Calculated properties

- Ca3MgO4 (Cmmm, #65), substitutional Se on the O site (Se(O)) (next to 5 Ca and 1 Mg), 1 of 16 replaced: DFT-HSE06 lattice constant a 6.828 Å, lattice constant b 9.287 Å, lattice constant c 3.477 Å, mean distance from the doped site to its 6 nearest neighbours 2.638 Å, change in volume per atom 8.375 %
- La3Pd4Ge4 (C2/m, #12), substitutional Ga on the Ge site (Ga(Ge)) (5-fold site), 1 of 12 replaced: DFT-r2SCAN lattice constant a 6.126 Å, lattice constant b 25.24 Å, lattice constant c 4.240 Å, mean distance from the doped site to its 5 nearest neighbours 2.543 Å, change in volume per atom -0.054 %
- V7Ni6 (R-3m, #166), substitutional Hf on the vanadium site (Hf(V)) (6-fold site), 1 of 28 replaced: DFT-r2SCAN lattice constant a 4.665 Å, lattice constant c 24.96 Å, mean distance from the doped site to its 6 nearest neighbours 2.469 Å, change in volume per atom 1.315 %
- InAl4Te7 (Pmn21, #31), substitutional Ge on the In site (Ge(In)), 1 of 4 replaced: DFT-r2SCAN lattice constant a 17.14 Å, lattice constant b 7.086 Å, lattice constant c 6.952 Å, mean distance from the doped site to its 7 nearest neighbours 3.589 Å, change in volume per atom -0.704 %